Computed values

GaO4Ta (#71) by DFT-HSE06 -> E − E(Cmmm ordering) 31.76 meV per atom
BaCa3S4 (Cmmm), P2/m order by DFT-HSE06 -> E − E(Cmmm ordering) 0.031 meV per atom
CsRbF4 (C2/m) by DFT-PBEsol -> E − E(Cmmm ordering) -37.24 meV per atom
IrMn2O4 (#74), Imma site ordering, fraction of unlike pairs = 46% by DFT (LDA) (remark: not the ground state; doubtful: it includes the strain energy of another functional's geometry) -> E − E(Cmmm ordering) 83.06 meV per atom
CdPb2SnTe4 (#74), Imma site ordering, fraction of unlike pairs = 46% by PET-OMat-S (machine-learned potential) -> E − E(Cmmm ordering) -11.53 meV per atom
AlO4W (#44) by DFT-PBEsol -> E − E(Cmmm ordering) 58.60 meV per atom
CrMo6Ta (#12), C2/m-ordered by DFT-HSE06 (remark: doubtful: it includes the strain energy of another functional's geometry) -> E − E(Cmmm ordering) -17.42 meV per atom
Sc4SeTe3 (#221), Imma site ordering, fraction of unlike pairs = 50% by MS-B86bl (remark: doubtful: it includes the strain energy of another functional's geometry) -> E − E(Cmmm ordering) 47.43 meV per atom
Ba3CaSe2Te2 (#46) by DFT-PBEsol -> E − E(Cmmm ordering) -38.49 meV per atom
NiNb2O6 (P-421m) by N12 (remark: doubtful: it includes the strain energy of another functional's geometry) -> E − E(Cmmm ordering) -42.97 meV per atom
Bi2CaO8Sn (#35) by DFT-r2SCAN -> E − E(Cmmm ordering) 8.287 meV per atom
C2NOZr4 (#10) by BEEF-vdW (remark: doubtful: it includes the strain energy of another functional's geometry) -> E − E(Cmmm ordering) -21.29 meV per atom